Computed values

PBEsol gives VFe2Pd6 (Fmmm) (remark: doubtful) a longest distance from Pd to its first shell of neighbours of 2.819 Å.
r2SCAN predicts that Mn2Ni4PtPd (Pmmm) (+2.25% biaxial strain in the (001) plane) has a longest distance from Pd to its first shell of neighbours of 2.664 Å and a strain normal to the (001) plane of -2.530 %.
r2SCAN+D3(BJ) gives PdAgBr6 (C2/m) (+1.5% biaxial strain in the (001) plane) a longest distance from Pd to its first shell of neighbours of 2.514 Å and a strain normal to the (001) plane of -0.611 %.
PBEsol predicts that FePd6Ni2 (Fmmm) (+1.2% biaxial strain in the (001) plane) has a longest distance from Pd to its first shell of neighbours of 2.824 Å and a strain normal to the (001) plane of -1.451 %.
r2SCAN gives BaPdAgBiSb (Pma2, No. 28) (at 1.5 GPa) a longest distance from Pd to its first shell of neighbours of 2.822 Å and a change in volume of -2.230 %.
r2SCAN predicts that ordered Sr0.5Ca0.5PdO3 (Amm2, No. 38) (-0.8% [010] uniaxial strain) has a longest distance from Pd to its first shell of neighbours of 2.048 Å and a mean transverse strain of 0.190 %.
r2SCAN predicts that Pd8Sn3Pb (Pm, No. 6) (-1% [100] uniaxial strain) has a longest distance from Pd to its first shell of neighbours of 3.257 Å.
r2SCAN gives Rh6PdCu (C2/m, No. 12) ((001) plane strained biaxially by +1.5%) a longest distance from Pd to its first shell of neighbours of 2.734 Å and a strain normal to the (001) plane of -1.303 %.